compound & space group & system & functional & remark & result \\
\hline
Ti4VMo & Amm2 & - & PET-OMat-S (machine-learned potential) & - & formation energy 0.03 eV per atom \\
Al4Zr2C5 & R-3m & P_C defect (next to 5 Al), P doping level: 20% & DFT (LDA) & - & density of states within about 0.4 eV of the Fermi level 0.138 states/eV per atom \\
NaLuO2 & I41/amd & - & DFT-HSE06 & - & calculated band gap 5.56 eV \\
MgZn3Sn2O8 & Imm2 & - & DFT-r2SCAN & - & lattice constant a 6.019 Å; lattice constant b 6.229 Å; lattice constant c 8.680 Å \\
HfVO4 & C2/m & (100) surface, 6.0 Å film & DFT-HSE06 & - & magnetic moment 0.17 μB per atom \\
Co2PdNi2 & R-3m & (10-11) slab, slab thickness = 8.8 Å & PET-OMat-S (machine-learned potential) & - & surface energy 2.03 J/m² \\
Ca4IrZn & C2/c & - & DFT (LDA) & - & formation energy -0.26 eV per atom \\
Nb2Ru3In & P4/mmm & V_In (q = 0) defect, calculated in a cell of 24 atoms & DFT-HSE06 & - & density of states within about 0.4 eV of the Fermi level 0.579 states/eV per atom \\
Ba2Rh3IrSn4 & P-4m2 & Ir_i (q = 0) defect, calculated in a cell of 30 atoms & DFT-HSE06 & - & density of states within about 0.4 eV of the Fermi level 0.446 states/eV per atom \\
AgCu3 & - & (110) film, about 8 Å thick ({100} on the underlying cubic axes) & rev-vdW-DF2 & doubtful & density of states within about 0.2 eV of the Fermi level 0.354 states/eV per atom \\
Ca6MoWO12 & R-3 & - & PET-MAD-S 1.6 (machine-learned potential) & - & bulk modulus 114 GPa \\
Pd4Cu3In2 & C2/m & (010) slab, slab thickness = 4.0 Å & DFT-HSE06 & doubtful: it includes the strain energy of another functional's geometry & surface energy 1.29 J/m² \\
fluorite-type PtAl2 & Fm-3m & In substituting for Pt, 1 in 16 & DFT-HSE06 & doubtful & substitution energy 3.22 eV \\
As2Te3 (arsenic tritelluride) & P-1 & Br_Te defect (6-fold site), site fraction 1/21 & PBEsol+D3(BJ) & - & calculated gap between filled and empty levels 0.000 eV \\
Hf2PdAu3 & P4mm & (110) slab, slab thickness = 7.4 Å & r²SCAN+rVV10+SOC & doubtful: it includes the strain energy of another functional's geometry & surface energy 1.80 J/m² \\
SrAg2Te2 & P-3m1 & (11-20) slab, slab thickness = 13.9 Å & DFT-r2SCAN & - & calculated smallest direct gap 1.601 eV \\